Calculated properties

Zr4CuLiS8 (space group No. 119) was studied in GGA-PBE, where its unit-cell edge length a equals 7.434 angstrom and its c-axis length equals 10.51 angstrom.
zinc-blende SnGe was studied in PET-OMAD-S (machine-learned potential), where its cell volume per atom equals 28.5 Å³/atom.